Simulation summary

formula	symmetry	system	functional	energy relative to the face-centred cubic (fcc) structure [meV/atom]
hcp Ag	P63/mmc	started as hcp	MACE-MPA-0 (machine-learned potential)	1.78